First-principles data

With LAK on r2SCAN geometries, we obtain for Ge (Fd-3m) with Bi on 0.463% of the Ge sites (2.0×10²⁰ cm⁻³) (periodic array of neutral dopants, at the undoped r2SCAN lattice, no spin-orbit coupling, conduction band edge taken at L) (remark: not checked against measurements) a doping-induced valence band edge shift (aligned at the host cores) of -0.012 eV, a valence-band-edge spectral weight after doping of 100 %, a VBM weight on Bi of 0.6 %, a ΔE_CBM (doped minus undoped, host cores aligned) of -0.035 eV, an unfolded spectral weight of the conduction band minimum of 97 % and a Bi-projected weight of the conduction-band edge of 1.4 %.
With TASK on r2SCAN geometries, we obtain for arsenic-doped silicon (Fd-3m) with a substitutional dopant concentration of 2.3×10²⁰ cm⁻³ (0.463 at.%) (periodic neutral impurities, r2SCAN lattice of the undoped host, spin-orbit coupling neglected) (remark: not checked against measurements) a doping-induced valence band edge shift (aligned at the host cores) of -0.016 eV, a valence-band-edge spectral weight after doping of 99 %, a VBM weight on As of 0.4 %, a ΔE_CBM (doped minus undoped, host cores aligned) of -0.030 eV, an unfolded spectral weight of the conduction band minimum of 97 % and an As-projected weight of the conduction-band edge of 1.6 %.